Simulation summary

Sc2NF2 (space group P-3m1) was studied in r²SCAN+rVV10, where its spectral width of the transparent region above the lowest plasmon frequency equals 0.11 eV, its width of the photon-energy interval showing hyperbolic behaviour equals 1.80 eV, its metric chroma (C*) equals 32, its L* equals 61, its a* value equals 31 and its yellowness (b*) equals 7.
Within DFT (r2SCAN), Pd2CaSi2 (space group I4/mmm) is found to have a spectral width of the transparent region above the lowest plasmon frequency of 0.00 eV, a width of the photon-energy interval showing hyperbolic behaviour of 0.00 eV, a L* of 81 and a minimum ħω_p over polarizations of 5.19 eV.
PdYPb2O6 (space group Cmmm) was studied in DFT (r2SCAN), where its spectral width of the transparent region above the lowest plasmon frequency equals 0.19 eV, its width of the photon-energy interval showing hyperbolic behaviour equals 0.55 eV, its metric chroma (C*) equals 10, its L* equals 54, its a* value equals 6 and its yellowness (b*) equals 9.
cubic perovskite MoBaO3 was studied in DFT (r2SCAN), where its spectral width of the transparent region above the lowest plasmon frequency equals 1.26 eV, its width of the photon-energy interval showing hyperbolic behaviour equals 0.79 eV, its metric chroma (C*) equals 74, its L* equals 75, its a* value equals -3 and its yellowness (b*) equals 74.
W2NaO2Br6 (space group Immm) was studied in DFT (r2SCAN), where its spectral width of the transparent region above the lowest plasmon frequency equals 0.57 eV, its width of the photon-energy interval showing hyperbolic behaviour equals 0.89 eV, its metric chroma (C*) equals 10, its L* equals 57, its a* value equals 0.00 and its yellowness (b*) equals -10.
ordered K0.5Li2.5Sn (space group R-3m) was studied in DFT (r2SCAN), where its spectral width of the transparent region above the lowest plasmon frequency equals 0.00 eV, its width of the photon-energy interval showing hyperbolic behaviour equals 0.00 eV, its metric chroma (C*) equals 16, its L* equals 59, its a* value equals -12 and its yellowness (b*) equals -10.
Within r²SCAN+rVV10, Au2Mg2Ba3Te2 (space group R-3m) is found to have a spectral width of the transparent region above the lowest plasmon frequency of 0.00 eV, a width of the photon-energy interval showing hyperbolic behaviour of 0.21 eV, a metric chroma (C*) of 14, a L* of 70, an a* value of -14 and a yellowness (b*) of 3.
Cu3NaS8 (space group R-3) was studied in DFT (r2SCAN), where its spectral width of the transparent region above the lowest plasmon frequency equals 0.00 eV, its width of the photon-energy interval showing hyperbolic behaviour equals 0.00 eV, its metric chroma (C*) equals 28, its L* equals 38, its a* value equals 21 and its yellowness (b*) equals -18.
Within DFT (r2SCAN), GaPtCa (space group Pnma) is found to have a spectral width of the transparent region above the lowest plasmon frequency of 0.00 eV, a width of the photon-energy interval showing hyperbolic behaviour of 0.00 eV, a L* of 78 and a minimum ħω_p over polarizations of 3.43 eV.
Within r²SCAN+rVV10, TaNF (space group Pmmn) is found to have a spectral width of the transparent region above the lowest plasmon frequency of 0.42 eV, a width of the photon-energy interval showing hyperbolic behaviour of 2.98 eV, a metric chroma (C*) of 2, a L* of 70, an a* value of -1 and a yellowness (b*) of -2.
AgCs2Cl4 (space group I4/mmm) was studied in r²SCAN+rVV10, where its spectral width of the transparent region above the lowest plasmon frequency equals 0.19 eV, its width of the photon-energy interval showing hyperbolic behaviour equals 0.91 eV, its metric chroma (C*) equals 22, its L* equals 29, its a* value equals 11 and its yellowness (b*) equals -19.
Within DFT (r2SCAN), antifluorite diberyllium boride (space group Fm-3m) is found to have a spectral width of the transparent region above the lowest plasmon frequency of 1.67 eV, a width of the photon-energy interval showing hyperbolic behaviour of 0.00 eV, a metric chroma (C*) of 0.00, a L* of 98, an a* value of 0.00 and a yellowness (b*) of 0.00.
Within r²SCAN+rVV10, TaTiO4 (space group Cmmm) is found to have a spectral width of the transparent region above the lowest plasmon frequency of 2.71 eV, a width of the photon-energy interval showing hyperbolic behaviour of 0.14 eV, a metric chroma (C*) of 16, a L* of 36, an a* value of 15 and a yellowness (b*) of -3.
Within r²SCAN+rVV10, Hf4C2NCl2 (space group P-3m1) is found to have a spectral width of the transparent region above the lowest plasmon frequency of 0.00 eV, a width of the photon-energy interval showing hyperbolic behaviour of 0.56 eV, a metric chroma (C*) of 27, a L* of 65, an a* value of 25 and a yellowness (b*) of -10.
CsCl-type RhY was studied in DFT (r2SCAN), where its spectral width of the transparent region above the lowest plasmon frequency equals 0.01 eV, its width of the photon-energy interval showing hyperbolic behaviour equals 0.00 eV, its metric chroma (C*) equals 16, its L* equals 71, its a* value equals 8 and its yellowness (b*) equals 14.
Cu2LiGe (space group Fm-3m) was studied in DFT (r2SCAN), where its spectral width of the transparent region above the lowest plasmon frequency equals 0.09 eV, its width of the photon-energy interval showing hyperbolic behaviour equals 0.00 eV, its metric chroma (C*) equals 52, its L* equals 59, its a* value equals 49 and its yellowness (b*) equals -17.
Within DFT (r2SCAN), ScN6 (space group P63/m) is found to have a spectral width of the transparent region above the lowest plasmon frequency of 0.00 eV, a width of the photon-energy interval showing hyperbolic behaviour of 0.00 eV, a metric chroma (C*) of 10, a L* of 69, an a* value of -10 and a yellowness (b*) of -3.
Within DFT (r2SCAN), Nb3Ag2TeS6 (space group Amm2) is found to have a spectral width of the transparent region above the lowest plasmon frequency of 0.11 eV, a width of the photon-energy interval showing hyperbolic behaviour of 0.06 eV, a metric chroma (C*) of 5, a L* of 68, an a* value of 2 and a yellowness (b*) of -5.
AlZnAu (space group F-43m) was studied in DFT (r2SCAN), where its spectral width of the transparent region above the lowest plasmon frequency equals 0.00 eV, its width of the photon-energy interval showing hyperbolic behaviour equals 0.00 eV, its metric chroma (C*) equals 23, its L* equals 95, its a* value equals -7 and its yellowness (b*) equals 22.
MgTl2Cl2 (space group R-3m) was studied in DFT (r2SCAN), where its spectral width of the transparent region above the lowest plasmon frequency equals 0.31 eV, its width of the photon-energy interval showing hyperbolic behaviour equals 2.67 eV, its metric chroma (C*) equals 5, its L* equals 79, its a* value equals 4 and its yellowness (b*) equals -3.
Within r²SCAN+rVV10, MgScH4 (space group P4/mmm) is found to have a spectral width of the transparent region above the lowest plasmon frequency of 0.70 eV, a width of the photon-energy interval showing hyperbolic behaviour of 0.00 eV, a metric chroma (C*) of 23, a L* of 53, an a* value of 21 and a yellowness (b*) of 10.
BaAs (space group Fm-3m) was studied in r²SCAN+rVV10, where its spectral width of the transparent region above the lowest plasmon frequency equals 0.14 eV, its width of the photon-energy interval showing hyperbolic behaviour equals 0.00 eV, its metric chroma (C*) equals 11, its L* equals 35, its a* value equals -3 and its yellowness (b*) equals -10.
CuKTe2 (space group P4/nmm) was studied in DFT (r2SCAN), where its spectral width of the transparent region above the lowest plasmon frequency equals 0.44 eV, its width of the photon-energy interval showing hyperbolic behaviour equals 2.36 eV, its metric chroma (C*) equals 29, its L* equals 75, its a* value equals -10 and its yellowness (b*) equals 28.
ScCsI3 (space group P63/mmc) was studied in r²SCAN+rVV10, where its spectral width of the transparent region above the lowest plasmon frequency equals 2.68 eV, its minimum ħω_p over polarizations equals 0.85 eV and its integrated solar absorptance A_sol of an optically flat surface equals 83 %.
NiSrSi (space group Pnma) was studied in r²SCAN+rVV10, where its spectral width of the transparent region above the lowest plasmon frequency equals 0.00 eV, its width of the photon-energy interval showing hyperbolic behaviour equals 0.00 eV, its metric chroma (C*) equals 7, its L* equals 73, its a* value equals -1 and its yellowness (b*) equals 7.
ZrBrClF (space group P21/m) was studied in DFT (r2SCAN), where its spectral width of the transparent region above the lowest plasmon frequency equals 2.17 eV, its width of the photon-energy interval showing hyperbolic behaviour equals 2.15 eV, its metric chroma (C*) equals 47, its L* equals 63, its a* value equals -7 and its yellowness (b*) equals 46.
Au4Ba3Li2 (space group I4/mmm) was studied in DFT (r2SCAN), where its spectral width of the transparent region above the lowest plasmon frequency equals 0.00 eV, its width of the photon-energy interval showing hyperbolic behaviour equals 0.00 eV, its metric chroma (C*) equals 33, its L* equals 75, its a* value equals 3 and its yellowness (b*) equals 33.
Within DFT (r2SCAN), Sn3CuMg5 (space group P3m1) is found to have a spectral width of the transparent region above the lowest plasmon frequency of 0.00 eV, a width of the photon-energy interval showing hyperbolic behaviour of 0.00 eV, a metric chroma (C*) of 17, a L* of 75, an a* value of 1 and a yellowness (b*) of -17.
Sr2K7P (space group P-3m1) was studied in DFT (r2SCAN), where its spectral width of the transparent region above the lowest plasmon frequency equals 0.06 eV, its width of the photon-energy interval showing hyperbolic behaviour equals 0.00 eV, its metric chroma (C*) equals 43, its L* equals 74, its a* value equals 18 and its yellowness (b*) equals 39.
Within DFT (r2SCAN), TiHCl (space group Pmmn) is found to have a spectral width of the transparent region above the lowest plasmon frequency of 0.00 eV, a width of the photon-energy interval showing hyperbolic behaviour of 0.58 eV, a metric chroma (C*) of 6, a L* of 67, an a* value of -5 and a yellowness (b*) of -3.
Within r²SCAN+rVV10, NbIn2HgF6 (space group R-3) is found to have a spectral width of the transparent region above the lowest plasmon frequency of 1.51 eV, a width of the photon-energy interval showing hyperbolic behaviour of 3.23 eV, a metric chroma (C*) of 2, a L* of 80, an a* value of 1 and a yellowness (b*) of 2.
Within r²SCAN+rVV10, HgCa2N (space group R-3m) is found to have a spectral width of the transparent region above the lowest plasmon frequency of 0.00 eV, a width of the photon-energy interval showing hyperbolic behaviour of 1.27 eV, a metric chroma (C*) of 11, a L* of 59, an a* value of -10 and a yellowness (b*) of 3.